crystal & space group & functional & elastic constant (C44) [GPa] & elastic constant (C55) [GPa] & elastic constant (C66) [GPa] & elastic constant (C15) [GPa] & elastic constant (C25) [GPa] & elastic constant (C35) [GPa] \\
\hline
B4F2Gd4O11 & C2/c & r²SCAN & 64.3 & 63.7 & 73.4 & -17.7 & -9.5 & 1.9 \\